First-principles data

GaN in P63mc, ordered alloy with Si on 1 of 8 N sites, wurtzite structure, neutral Ga8N7Si cell of symmetry P3m1, in tension along [0001], other stresses relaxed by RPBE -> true tensile stress (at 1% tensile strain) 2.49 GPa, true tensile stress (at 2.5% tensile strain) 6.09 GPa, true tensile stress (at 5% tensile strain) 11.4 GPa, true tensile stress (at 6.2% tensile strain) 13.5 GPa, true tensile stress (at 7.5% tensile strain) 15.2 GPa, true tensile stress (at 8.6% tensile strain) 16.2 GPa
bimolecular gas-phase exchange SnCl<sub>4</sub> + SiH<sub>2</sub>I<sub>2</sub> → SnCl<sub>3</sub>I + SiH<sub>2</sub>ClI by ωB97M-V//ωB97X-D3(BJ) -> Eckart tunneling factor at the highest transition state (100 °C) 1, Eckart tunneling factor at the highest transition state (200 °C) 1, Eckart tunneling factor at the highest transition state (300 °C) 1, Eckart tunneling factor at the highest transition state (400 °C) 1
bare W(110), reaction Hf(MeCp)2Me(OMe) → Hf(MeCp)2(OMe)* + Me* (Hf(MeCp)2Me(OMe) = methoxo(methyl)bis(methylcyclopentadienyl)hafnium) at a full inhibitor layer of 3-hexyne (bound by hexyne → C6H9* + ½ H2; 3.4 per nm²), less one molecule per cell,, 1.48 nm² cell, gas at 10 Pa by transition-state theory on r²SCAN+rVV10 (remark: not checked against measurements; from a constrained structure, not a true saddle; the product can fall back, so it assumes a further step that takes 1 s; with estimated vibrations) -> log10 of the net rate per site in s⁻¹, ignoring competing reactions (150 °C) -22.1, log10 of the net rate per site in s⁻¹, ignoring competing reactions (250 °C) -21.2, log10 of the net rate per site in s⁻¹, ignoring competing reactions (350 °C) -20.5
the Σ73 (981)[-111] symmetric tilt grain boundary in fcc Ir by r²SCAN + Landauer transport (remark: this method missed its lab check; a lower structure may exist; may not be converged) -> specific resistance 0.385 fΩ m², mean electron reflection probability 43.6 %, Landauer conductance per area 1.135 ×10¹⁵ S/m²
α-cristobalite SiO2(101) with 4.9 single silanols per nm², reaction O-SiMe2(NMe2)* + OH → O-SiMe(NMe2)(OH)* + Me (ligand's substitution by a radical; following O-H* + SiMe2(NMe2)2 → O-SiMe2(NMe2)* + HNMe2; the grafted Si is bonded to one O of the surface), 1.63 nm² cell by r²SCAN+rVV10 (remark: not checked against measurements) -> reaction energy (from the separated reactants to the separated products) -2.00 eV
acetone adsorbed on TiN(111), with a full layer of O in the places of the next N, coverage 1.08 per nm², intact by r²SCAN+rVV10 (remark: an idealized termination; a bond of the surface opens) -> deformation energy of the surface 1.47 eV, deformation energy of the adsorbate 0.14 eV, interaction energy of the deformed adsorbate and surface -2.36 eV, nonlocal dispersion term of the adsorption energy -0.15 eV
CO adsorbed on the Si-terminated Mo<sub>5</sub>Si<sub>3</sub>(110) surface by optB88-vdW//rev-vdW-DF2 (remark: the same calculation in rev-vdW-DF2 missed its lab check) -> adsorption energy (negative if bound) -1.61 eV, formation energy (against CH4(g), H2O(g) and H2(g)) 1.02 eV
amorphous MoO3 with 4.1 OH per nm² (a model of molybdenum's native oxide), tricarbonyl(trimethylenemethane)ruthenium adsorbed on a full inhibitor layer of 3-hexyne (bound by hexyne + H* → C6H11*; 2.7 per nm²), less one molecule per cell,, 1.46 nm² cell, gas at 10 Pa by transition-state theory on optB88-vdW//r²SCAN+rVV10 (remark: not checked against measurements; one patch of a glass that a learned potential made; with estimated vibrations) -> log10 of the equilibrium fractional coverage by the intact molecule, ignoring reactions (250 °C) -4.3
Ge3 La2 Li2 in Cmcm, r2SCAN structure, axes a < c < b by LAK + Boltzmann transport with a constant relaxation time (remark: the same calculation in r2SCAN missed its lab check on Hall coefficients for a constant mean free path; a component's sign depends on the scattering that is assumed; so anisotropic that a polycrystal's value can lie far from the mean) -> ordinary weak-field Hall coefficient at 295 K (negative if electron-like) (field along a) -0.704 ×10⁻¹⁰ m³/C, ordinary weak-field Hall coefficient at 295 K (negative if electron-like) (field along b) 29.6 ×10⁻¹⁰ m³/C, ordinary weak-field Hall coefficient at 295 K (negative if electron-like) (field along c) 63.9 ×10⁻¹⁰ m³/C, ordinary weak-field Hall coefficient at 295 K (negative if electron-like) (averaged over directions) 30.9 ×10⁻¹⁰ m³/C
the gas-phase reaction SeI2 + H2O → SeI(OH) + HI by ωB97M(2)//PBE0-D3(BJ) (remark: not checked against measurements; the barrier from the reactants' complex may be much higher) -> activation enthalpy at 298 K (one step, from separated reactants) 127.0 kJ/mol
amorphous GeS2, one Ar atom, at one cell's bottleneck, centred 2.17 Å from the nearest atom of the undisturbed glass, closest contact Ar to S 3.23 Å by r²SCAN+rVV10 (remark: a learned potential made the glass; the top is approximate, as no saddle converged) -> length of the hop over the barrier 6.2 Å, largest net move of an atom of the glass in the hop over the barrier 0.5 Å, barrier of that single hop from its shallower side (at coarser settings) 0.52 eV, barrier of that single hop from its deeper side (at coarser settings) 0.65 eV
Al3 Sc1 in Pm-3m, Ge dopant on a Sc site by RPBE + defect scattering theory (remark: not checked against measurements) -> residual resistivity in the dilute limit 11.6 μΩ cm per at.%
single Ta atom on free-standing monolayer 1H-MoSe<sub>2</sub> with one Se of the top layer substituted by O by HSE06+rVV10 on r²SCAN+rVV10 geometries (remark: the same calculation in r2SCAN+rVV10 missed its lab check; the atom pulls one of the sheet's from its place; a lower state that displaces an atom of the sheet isn't counted) -> binding energy (at its deepest site, against the free atom, positive if bound) 5.17 eV, energy relative to an adatom on the pristine sheet (at its deepest site) -2.78 eV
a-InGaZnO (In:Ga:Zn = 2:1:3), Zn atom (bonded to 4 O; 3.92 Å from the defect) at an O vacancy holding one H (charge +1; as H on metal; the missing O was bonded to 2 In, 1 Ga and 1 Zn; nearest metals In at 2.1 Å, In at 2.3 Å, Ga at 2.3 Å, Zn at 3.0 Å and Zn at 3.4 Å) by LAK on r²SCAN geometries (remark: such values missed their lab check; a learned potential made the glass; the sign means little, as η is near 1) -> quadrupole coupling C_Q of ⁶⁷Zn -18.1 MHz
bare Mo(110) slab, reaction AlMe3 → AlMe2* + Me* (AlMe3 = trimethylaluminium), 1.12 nm² cell, gas at 10 Pa by transition-state theory on r²SCAN+rVV10 (remark: this method missed its lab check on sticking probabilities; a lower path may exist; a lower, reacted state exists) -> log10 of the prefactor of the reaction from the adsorbed state in s⁻¹ (250 °C) 13.6, log10 of the rate constant of the reaction from the adsorbed state in s⁻¹ (250 °C) 12.5
gaseous SiMeBr3, name: tribromo(methyl)silane by CCSD(T)//ωB97X-D3(BJ) (remark: not checked against measurements) -> vertical ionization energy 10.61 eV, adiabatic ionization energy 10.14 eV, adiabatic electron affinity 0.72 eV, anion vertical detachment energy 2.49 eV